PdSrTeO<sub>6</sub> (P312), conduction-band electrons by r2SCAN + spin-orbit coupling => Seebeck coefficient at 900 K and a carrier concentration of 1e+18 cm⁻³ -811 uV/K, Seebeck coefficient at 900 K and a carrier concentration of 1e+19 cm⁻³ -613 uV/K, Seebeck coefficient at 900 K and a carrier concentration of 1e+20 cm⁻³ -415 uV/K, Seebeck coefficient at 900 K and a carrier concentration of 1e+21 cm⁻³ -217 uV/K
InF (P4/nmm), holes by r2SCAN + spin-orbit coupling (remark: The undoped crystal's own electrons and holes change the coefficient by 10 μV/K or more up to 10²¹ per cm³ at 300 K, up to 10²¹ at 600 K and up to 10²¹ at 900 K, and the second set's often at heavier doping and lower temperature too. Those values, of which some even have their sign reversed, hang on the overlap, and on giving electrons and holes the same relaxation time. r2SCAN can close a real gap. HSE06 gives these bands no gap) => Seebeck coefficient at 900 K and a carrier concentration of 1e+18 cm⁻³ -21 uV/K, Seebeck coefficient at 900 K and a carrier concentration of 1e+19 cm⁻³ -21 uV/K, Seebeck coefficient at 900 K and a carrier concentration of 1e+20 cm⁻³ -20 uV/K, Seebeck coefficient at 900 K and a carrier concentration of 1e+21 cm⁻³ -5 uV/K
beta-Er<sub>2</sub>Si<sub>2</sub>O<sub>7</sub>, hole carriers by r2SCAN + spin-orbit coupling => Seebeck coefficient at 900 K and a carrier concentration of 1e+18 cm⁻³ 847 uV/K, Seebeck coefficient at 900 K and a carrier concentration of 1e+19 cm⁻³ 649 uV/K, Seebeck coefficient at 900 K and a carrier concentration of 1e+20 cm⁻³ 451 uV/K, Seebeck coefficient at 900 K and a carrier concentration of 1e+21 cm⁻³ 256 uV/K
ruthenium aluminum boride Ru<sub>4</sub>Al<sub>3</sub>B<sub>2</sub> (P4/mmm), hole carriers by HSE06 + spin-orbit coupling => Seebeck coefficient at 900 K and a carrier concentration of 1e+18 cm⁻³ 2 uV/K, Seebeck coefficient at 900 K and a carrier concentration of 1e+19 cm⁻³ 2 uV/K, Seebeck coefficient at 900 K and a carrier concentration of 1e+20 cm⁻³ 2 uV/K, Seebeck coefficient at 900 K and a carrier concentration of 1e+21 cm⁻³ 3 uV/K
ordered Rb<sub>0.5</sub>Li<sub>0.5</sub>BH<sub>4</sub> (Cmc2<sub>1</sub>), conduction-band electrons by HSE06 + spin-orbit coupling => Seebeck coefficient at 900 K and a carrier concentration of 1e+18 cm⁻³ -585 uV/K, Seebeck coefficient at 900 K and a carrier concentration of 1e+19 cm⁻³ -387 uV/K, Seebeck coefficient at 900 K and a carrier concentration of 1e+20 cm⁻³ -198 uV/K, Seebeck coefficient at 900 K and a carrier concentration of 1e+21 cm⁻³ -57 uV/K
barium gold telluride BaAu<sub>2</sub>Te<sub>2</sub> (I4<sub>1</sub>/amd), conduction-band electrons by r2SCAN + spin-orbit coupling => Seebeck coefficient at 900 K and a carrier concentration of 1e+18 cm⁻³ -575 uV/K, Seebeck coefficient at 900 K and a carrier concentration of 1e+19 cm⁻³ -379 uV/K, Seebeck coefficient at 900 K and a carrier concentration of 1e+20 cm⁻³ -191 uV/K, Seebeck coefficient at 900 K and a carrier concentration of 1e+21 cm⁻³ -59 uV/K
BeZnSi<sub>2</sub>N<sub>4</sub> (I-4), conduction-band electrons by r2SCAN + spin-orbit coupling => Seebeck coefficient at 900 K and a carrier concentration of 1e+18 cm⁻³ -539 uV/K, Seebeck coefficient at 900 K and a carrier concentration of 1e+19 cm⁻³ -342 uV/K, Seebeck coefficient at 900 K and a carrier concentration of 1e+20 cm⁻³ -163 uV/K
Cs2PtCl4 (P4/mmm), electrons by r2SCAN + spin-orbit coupling => Seebeck coefficient at 900 K and a carrier concentration of 1e+18 cm⁻³ -707 uV/K, Seebeck coefficient at 900 K and a carrier concentration of 1e+19 cm⁻³ -508 uV/K, Seebeck coefficient at 900 K and a carrier concentration of 1e+20 cm⁻³ -310 uV/K, Seebeck coefficient at 900 K and a carrier concentration of 1e+21 cm⁻³ -112 uV/K